Computed values

crystal, space group, theory, DOS within ~0.4 eV of EF [states/eV per atom]
Hf2SiGe, Pmmm, PBEsol, 0.482